cation-codoped polar orthorhombic HfO<sub>2</sub> containing Sc (6.25% of cation sites) and W (3.12% of cation sites), no applied stress, one quasirandom Hf<sub>29</sub>Sc<sub>2</sub>WO<sub>64</sub> supercell, single-domain homogeneous reversal by way of the T phase (P4_2/nmc) | r2SCAN+rVV10 | average volume per cation in the transition-state structure 33.17 Å³ | theoretical bandgap energy (at the transition state) 3.19 eV